Q: What does r2SCAN on HSE06 geometries give for the Te_Si–Se_Si center in Si (charge +1, spin 1/2, about C3v symmetry, nucleus: Si with 3 Si at 2.33 to 2.34 Å and 1 Se at 2.41 Å, with the most spin, mean of 3 alike) (remark: probably depends on the cell's size; sensitive to the k-mesh; the isotropic part lacks core polarization)?
A: The Si-29 contact hyperfine constant is -29.1 MHz and the ²⁹Si anisotropic HFCC A_aniso (A∥ = A_iso + 2A_aniso) is -11.0 MHz.

Task: estimate the DFT-HSE06 result for the N_O–B_Si center in N₂OSi₂ (#36) (charge -1, spin 1/2, about C1 symmetry, nucleus: Si with 1 O at 1.63 Å and 3 N at 1.70 to 1.75 Å, 3.93 Å from the atom with the most spin) (remark: the isotropic part lacks core polarization).
Answer: Si-29 contact hyperfine constant -7.58 MHz and ²⁹Si anisotropic HFCC A_aniso (A∥ = A_iso + 2A_aniso) -0.90 MHz

Q: What does r2SCAN on HSE06 geometries give for a Nb_Si center in 4H-CSi (#186) (4H polytype, charge 0, spin 1/2, on the quasi-cubic site of Si, about C1 symmetry, nucleus: Si with 4 C at 1.86 to 1.89 Å, 3.21 Å from the atom with the most spin) (remark: not fully relaxed; the isotropic part lacks core polarization)?
A: The Si-29 contact hyperfine constant is -56.7 MHz and the ²⁹Si anisotropic HFCC A_aniso (A∥ = A_iso + 2A_aniso) is -2.47 MHz.

Task: estimate the PBEsol on HSE06 geometries result for the Sr_Hf–Si_Hf center in m-HfO₂ (charge -1, spin 1/2, about C1 symmetry, nucleus: Si with 5 O at 1.67 to 1.84 Å, part of the defect, 3.0 Å from the atom with the most spin) (remark: this charge is never the stable one; the isotropic part lacks core polarization).
Answer: Si-29 contact hyperfine constant 17.0 MHz and ²⁹Si anisotropic HFCC A_aniso (A∥ = A_iso + 2A_aniso) -0.49 MHz

Task: estimate the PBEsol on HSE06 geometries result for a Se_N center in beta-N₄Si₃ (charge +2, spin 1/2, on the N site with 3 Si at a mean 1.73 Å, about C3h symmetry, nucleus: Si with 4 N at 1.72 to 1.74 Å, 4.4 Å from the atom with the most spin, mean of 6 alike) (remark: the isotropic part lacks core polarization).
Answer: Si-29 contact hyperfine constant 0.42 MHz and ²⁹Si anisotropic HFCC A_aniso (A∥ = A_iso + 2A_aniso) -0.12 MHz

Q: What does r2SCAN on HSE06 geometries give for S on O's site next to S on O's site in α-quartz SiO2 (P3221) (charge +1, spin 1/2, about C2 symmetry, nucleus: Si with 3 O at 1.59 to 1.60 Å and 1 S at 2.13 Å, 2.13 Å from the atom with the most spin, mean of 2 alike) (remark: the isotropic part lacks core polarization)?
A: The Si-29 contact hyperfine constant is 15.2 MHz and the ²⁹Si anisotropic HFCC A_aniso (A∥ = A_iso + 2A_aniso) is -0.74 MHz.

Q: What does PBEsol on HSE06 geometries give for interstitial Mn in zinc-blende SiGe (F-43m) (an ordered alloy, charge +1, spin 2, about C3v symmetry, nucleus: Si with 1 Mn at 2.40 Å and 4 Ge at 2.40 to 2.47 Å, 2.4 Å from the atom with the most spin) (remark: the isotropic part lacks core polarization)?
A: The Si-29 contact hyperfine constant is 16.6 MHz and the ²⁹Si anisotropic HFCC A_aniso (A∥ = A_iso + 2A_aniso) is 1.22 MHz.